First-principles data

Formula	Functional	Remark	Result
I-42d CuAlSe2(110) on F-43m BP(110)	r2SCAN+rVV10 with HSE06 band edges	-	VBM of CuAlSe₂ relative to BP -0.51 eV; CBM of CuAlSe₂ relative to BP -0.15 eV
RuZr gate electrode on a-HfO₂	r2SCAN with HSE06 band edges	a learned potential made the glass; doubtful	φ_Bp 4.21 eV
Cmcm ZrSi2(010) on R-3c Fe2O3(01-12)	r2SCAN+rVV10	-	minimum atom–atom distance between film and substrate 2.01 Å; interface dipole barrier -0.23 eV
a-Ca₂La₂O₅ deposited on 4H-SiC	r2SCAN with hybrid band edges	a learned potential made the glass	VBM of 4H-SiC relative to Ca₂La₂O₅ 2.055 eV
V₃Sb (110)/SiGe (110)	r2SCAN+rVV10	-	minimum atom–atom distance between film and substrate 2.39 Å; interface dipole barrier -1.15 eV
CaCO₃ (0001)/MoSe₂ (0001)	r2SCAN+rVV10	-	work of separation per unit area 0.24 J/m^2; minimum atom–atom distance between film and substrate 2.97 Å; interface dipole barrier 0.19 eV
crystalline V₃Sc gate electrode on a-Al₂O₃	r²SCAN	a learned potential made the glass	Φ_m of the separated electrode 3.468 eV; work per unit area to separate the interface without relaxation 4.010 J/m^2
Ti₆Ge₅ (011)/tetragonal PbTiO₃ (210)	r2SCAN+rVV10	-	minimum atom–atom distance between film and substrate 1.85 Å; interface dipole barrier 0.00 eV